Simulation summary

At the B3LYP-D4/C-PCM with 12 explicit outer waters level, [Sn(C3H4N2)(H2O)3]2+ in water (seesaw, singlet, ligand bound by 1 ring N, protonated at ring N; ligand, in any protonation state: imidazole) shows a ⟨r(Sn–N_ring)⟩ of 2.252 angstrom, a mean Sn–O(H2O) bond length of 2.432 angstrom, a H-bond count with outer waters (solute as donor) of 6 and a number of HOH···solute hydrogen bonds from the outer waters of 2.